{"compound": "LaCo₃CuC", "space_group": "P6/mmm, No. 191", "system": "germanium incorporated on the carbon sublattice (GeC), 1 in 6", "method": "HISS", "D(E) averaged from about 0.4 eV below to about 0.4 eV above E_F [states/eV per atom]": 0.334}
{"compound": "TaNbN", "space_group": "Cm", "method": "LAK", "D(E) averaged from about 0.4 eV below to about 0.4 eV above E_F [states/eV per atom]": 0.358}
{"compound": "Hf3Zr2N5", "space_group": "Cm", "method": "HSE12", "D(E) averaged from about 0.4 eV below to about 0.4 eV above E_F [states/eV per atom]": 0.244}
{"compound": "Sr₂Zn₄AlGe₃", "space_group": "P4̄m2, No. 115", "system": "neutral zinc-site vacancy (VZn) (site 3 of 3), 30-atom cell", "method": "BEEF-vdW", "remark": "doubtful", "D(E) averaged from about 0.4 eV below to about 0.4 eV above E_F [states/eV per atom]": 0.280}
{"compound": "K₂TiNbO₆", "space_group": "P4mm, No. 99", "system": "bismuth incorporated on the titanium sublattice (BiTi), 1 in 4", "method": "r2SCAN", "remark": "doubtful", "D(E) averaged from about 0.4 eV below to about 0.4 eV above E_F [states/eV per atom]": 0.336, "M_tot per cell [μB]": 2.965}
{"compound": "La2Pd7PtAl6", "space_group": "Pm", "method": "WC", "D(E) averaged from about 0.4 eV below to about 0.4 eV above E_F [states/eV per atom]": 0.477}
{"compound": "Hf₅TiC₂N₄", "space_group": "P3̄m1, No. 164", "system": "neutral titanium-on-hafnium antisite defect (TiHf) (site 2 of 3), 36-atom cell", "method": "HSE06", "D(E) averaged from about 0.4 eV below to about 0.4 eV above E_F [states/eV per atom]": 0.226}
{"compound": "LaYSbBi", "space_group": "R3m, No. 160", "method": "BEEF-vdW", "D(E) averaged from about 0.4 eV below to about 0.4 eV above E_F [states/eV per atom]": 0.186}
{"compound": "CaMg₂Ir", "space_group": "Cmcm, No. 63", "system": "indium incorporated on the magnesium sublattice (InMg), 1 in 16", "method": "PBEsol", "D(E) averaged from about 0.4 eV below to about 0.4 eV above E_F [states/eV per atom]": 0.451}
{"compound": "CaCu₆As₂", "space_group": "P4/mmm, No. 123", "system": "neutral copper-on-arsenic antisite defect (CuAs), 36-atom cell", "method": "PBEsol", "D(E) averaged from about 0.4 eV below to about 0.4 eV above E_F [states/eV per atom]": 0.335}
{"compound": "Pb₄ZnCdSn₂Te₈", "space_group": "I4/mmm, No. 139", "method": "r2SCAN", "remark": "doubtful", "D(E) averaged from about 0.4 eV below to about 0.4 eV above E_F [states/eV per atom]": 0.158}
{"compound": "Nb₂V₂C₃", "space_group": "C2/m, No. 12", "system": "chromium incorporated on the vanadium sublattice (Cr_V), 25% Cr", "method": "HSE06", "D(E) averaged from about 0.4 eV below to about 0.4 eV above E_F [states/eV per atom]": 0.322}
{"compound": "LaYAuSi3", "space_group": "Fmmm", "method": "r2SCAN+D3(BJ)-ATM+SOC", "D(E) averaged from about 0.4 eV below to about 0.4 eV above E_F [states/eV per atom]": 0.322}
{"compound": "Nb₃Mo₄", "space_group": "R3̄, No. 148", "system": "tungsten incorporated on the niobium sublattice (WNb), 1 in 12", "method": "r2SCAN+SOC", "D(E) averaged from about 0.4 eV below to about 0.4 eV above E_F [states/eV per atom]": 0.559}
{"compound": "Mg₆CuGa", "space_group": "Amm2, No. 38", "system": "manganese incorporated on the magnesium sublattice (MnMg) (site 2 of 4), 1 in 24", "method": "PBEsol", "D(E) averaged from about 0.4 eV below to about 0.4 eV above E_F [states/eV per atom]": 0.376, "spin polarization P close to the Fermi level [%]": -11.28, "M_tot per cell [μB]": 3.334, "largest atomic spin magnetic moment [μB]": 3.397}
{"compound": "Mg₃Y₃PdCuAl", "space_group": "P3, No. 143", "method": "HISS", "D(E) averaged from about 0.4 eV below to about 0.4 eV above E_F [states/eV per atom]": 0.575}
{"compound": "Au₁₂CuIn₃", "space_group": "Amm2, No. 38", "system": "neutral gold-site vacancy (VAu) (site 1 of 7), 32-atom cell", "method": "HISS", "D(E) averaged from about 0.4 eV below to about 0.4 eV above E_F [states/eV per atom]": 0.252}
{"compound": "Hf₂Ta₂CN₃", "space_group": "P3̄m1, No. 164", "system": "molybdenum incorporated on the tantalum sublattice (MoTa), 1 in 8", "method": "PBEsol", "D(E) averaged from about 0.4 eV below to about 0.4 eV above E_F [states/eV per atom]": 0.307}
{"compound": "Y₄Se₃S", "space_group": "Pm3̄m, No. 221", "method": "optB88-vdW", "remark": "doubtful: the average over energy may be far from the value at the Fermi level itself, and can even change the other way", "D(E) averaged from about 0.4 eV below to about 0.4 eV above E_F [states/eV per atom]": 0.501}
{"compound": "Mg₃Y₃Cu₂Ga", "space_group": "P6̄2m, No. 189", "method": "HSE06", "D(E) averaged from about 0.4 eV below to about 0.4 eV above E_F [states/eV per atom]": 0.587}
{"compound": "EuCuGa₂", "space_group": "Cmcm, No. 63", "method": "r2SCAN", "D(E) averaged from about 0.4 eV below to about 0.4 eV above E_F [states/eV per atom]": 1.526, "spin polarization P close to the Fermi level [%]": 74.95, "Voigt–Reuss–Hill shear modulus [GPa]": 31.96, "Hill-averaged Young's modulus [GPa]": 81.77, "highest zone-center phonon frequency of the computed cell [cm^-1]": 218.9, "largest atomic spin magnetic moment [μB]": 6.856}
{"compound": "Zr₃NbSi₄C₈", "space_group": "Pm, No. 6", "method": "rev-vdW-DF2", "D(E) averaged from about 0.4 eV below to about 0.4 eV above E_F [states/eV per atom]": 0.231}
{"compound": "ZrTaV₂Ge₂", "space_group": "P4mm, No. 99", "system": "titanium incorporated on the zirconium sublattice (Ti_Zr), 1 in 4", "method": "r2SCAN+SOC", "D(E) averaged from about 0.4 eV below to about 0.4 eV above E_F [states/eV per atom]": 0.450}
{"compound": "Ba₂TiNbO₆", "space_group": "Fm3̄m, No. 225", "system": "neutral interstitial titanium (Tiᵢ), 40-atom cell", "method": "HSE06", "D(E) averaged from about 0.4 eV below to about 0.4 eV above E_F [states/eV per atom]": 0.154}
{"compound": "Ag5Al3", "space_group": "I4mm", "method": "r2SCAN", "D(E) averaged from about 0.4 eV below to about 0.4 eV above E_F [states/eV per atom]": 0.237}
{"compound": "Ir₃Pt", "space_group": "I4/mmm, No. 139", "system": "neutral carbon at an interstitial site (Cᵢ), 32-atom cell", "method": "rev-vdW-DF2", "D(E) averaged from about 0.4 eV below to about 0.4 eV above E_F [states/eV per atom]": 1.078}
{"compound": "palladium ditelluride", "space_group": "Pnma, No. 62", "system": "selenium incorporated on the tellurium sublattice (SeTe) (site 2 of 2), 1 in 16", "method": "N12", "D(E) averaged from about 0.4 eV below to about 0.4 eV above E_F [states/eV per atom]": 0.464}
{"compound": "CaYPt₂", "space_group": "P4/mmm, No. 123", "system": "neutral yttrium-on-platinum antisite defect (YPt), 32-atom cell", "method": "r2SCAN+SOC", "D(E) averaged from about 0.4 eV below to about 0.4 eV above E_F [states/eV per atom]": 0.480}
{"compound": "Ni₂HfGe₂", "space_group": "P4/nmm, No. 129", "system": "neutral nickel-site vacancy (VNi) (4-fold site), 40-atom cell", "method": "r2SCAN", "D(E) averaged from about 0.4 eV below to about 0.4 eV above E_F [states/eV per atom]": 0.407}
{"compound": "WPd₁₂", "space_group": "Im3̄, No. 204", "method": "HSE06", "D(E) averaged from about 0.4 eV below to about 0.4 eV above E_F [states/eV per atom]": 0.694}
{"compound": "ScZrP₂", "space_group": "P4/mmm, No. 123", "system": "boron incorporated on the phosphorus sublattice (BP) (next to 2 Sc and 4 Zr), 1 in 16", "method": "v2-sregTM", "D(E) averaged from about 0.4 eV below to about 0.4 eV above E_F [states/eV per atom]": 0.299}
{"compound": "V7Al", "space_group": "R-3m", "system": "Ga substituting for Al, 1 in 4", "method": "vdW-DF3-opt1", "D(E) averaged from about 0.4 eV below to about 0.4 eV above E_F [states/eV per atom]": 1.324}